Task: estimate the r2SCAN+rVV10 result for the band of the Mo-N stretch of NH2 bonded to Mo (mixed with the motion of the slab's own bonds; one mode per cell) at the reacting site after the step O-MoOCl3* + NH3 → O-MoOCl2(NH2)* + HCl (earlier: MoOCl4 binds at O-H and loses Cl as HCl) on (101)-oriented alpha-cristobalite SiO2 with 4.9 Q3 Si-OH surface sites per nm² (supercell cross-section 1.6 nm²) (remark: the product may have lower forms).
Answer: ⟨d⟩ of the stretching bonds 1.900 Å and interatomic force constant along the bond axis, from the Cartesian Hessian 20.6 eV/Å²